DFT results

Compound, Symmetry, experiment, Theory, Remark, ΔEf [eV/atom]
Cd5ZrSc4, "P4/mmm, #123", -, BEEF-vdW, -, -0.20
CaY2Pt3, P4/mmm, -, DFT-PBEsol, -, -1.08
ordered La2Ru2Al0.5Ga0.5, "C2, #5", -, hybrid DFT (HSE06), -, -0.48
WTe2, "P-6m2, #187", "WTe2 (Pmn21): formation enthalpy = -38 kJ/mol (single crystal, 298.15 K, fluorine combustion calorimetry)", r²SCAN-L, doubtful: it includes the strain energy of another functional's geometry, -0.08
Sn3ZrS3Se5, P3m1, -, MACE-MPA-0 (machine-learned potential), doubtful: it includes the strain energy of another functional's geometry, -0.62
Al2In4NAs5, "P3m1, #156", -, r²SCAN+D3(BJ), doubtful: it includes the strain energy of another functional's geometry, -0.34
Al2Hf5N3, "R-3m, #166", -, DFT (r2SCAN), -, -1.32
Al3RuTi, "P3m1, #156", -, hybrid DFT (HSE06), doubtful: it includes the strain energy of another functional's geometry, -0.50
Ti3Mo5, Pbam, -, OFR2, doubtful: it includes the strain energy of another functional's geometry, -0.03
Pt4Cr, "P-1, #2", -, BEEF-vdW, doubtful: it includes the strain energy of another functional's geometry, -0.11
Ga2AlAgBa, "Imm2, #44", -, DFT-PBEsol, -, -0.37
ZnRu4Hf3, "R-3m, #166", -, PET-OMat-S (machine-learned potential), -, -0.60
NiIrHfSi2, "Cccm, #66", -, DFT (LDA), doubtful: it includes the strain energy of another functional's geometry, -0.84
Mg4BeS5, "R3m, #160", -, DFT-PBEsol, -, -1.28
Sr4SSe3, Cmmm, -, PET-OMAD-S (machine-learned potential), -, -2.11
GePb10C3, "R3m, #160", -, PET-MAD-S 1.6 (machine-learned potential), doubtful: it includes the strain energy of another functional's geometry, 0.85
Nb2CS2, R-3m, -, MACE-MPA-0 (machine-learned potential), doubtful: it includes the strain energy of another functional's geometry, -0.89
Pt2MnSc, "P4/mmm, #123", -, DFT (r2SCAN), -, -1.04
PbSn2Ti3Zr3, "P-62m, #189", -, DFT-PBEsol, -, -0.41
Al5GaInN7, "R3m, #160", -, DFT (LDA), doubtful: it includes the strain energy of another functional's geometry, -1.34
Si6Sn5, "C2/c, #15", -, SG4, doubtful: it includes the strain energy of another functional's geometry, 0.19
PbU, "Pm-3m, #221", PbU (phase not stated): formation enthalpy = -37.6 kJ/mol (298 K), DFT (r2SCAN), -, -0.03
CuCoO4, "I4_1md, #109", -, DFT (r2SCAN), -, -0.65
SnCu4Pt3, "C2/m, #12", -, PET-OMat-S (machine-learned potential), -, -0.20
In2CaO4, "Fd-3m, #227", -, hybrid DFT (HSE06), -, -2.09
Co3Ni2Mn, "C2/m, #12", -, hybrid DFT (HSE06), doubtful: it includes the strain energy of another functional's geometry, -0.05
SnAuSb, "F-43m, #216", -, DFT (r2SCAN), -, 0.03
TiSiC2, "R3m, #160", -, DFT (r2SCAN), -, -0.28
Zn2Ag3F7, "I4/mmm, #139", -, DFT-PBEsol, -, -1.53
AlPt5, "P4/mmm, #123", -, DFT-PBEsol, -, -0.39
Ir9MoV2, "P4/mmm, #123", -, SevenNet-0 (machine-learned potential), -, -0.41
IrBaCs2O4, "I-4m2, #119", -, DFT-PBEsol, not the ground state, -1.50